Simulation summary

ordered Ba0.5Ca1.5Ga (space group Cmmm) was studied in r2SCAN, where its 11 component of the elastic stiffness tensor in Voigt notation equals 30.3 GPa, its 12 component of the elastic stiffness tensor in Voigt notation equals 18.9 GPa, its 13 component of the elastic stiffness tensor in Voigt notation equals 27.2 GPa, its 22 component of the elastic stiffness tensor in Voigt notation equals 38.2 GPa, its 23 component of the elastic stiffness tensor in Voigt notation equals 11.9 GPa and its 33 component of the elastic stiffness tensor in Voigt notation equals 33.6 GPa.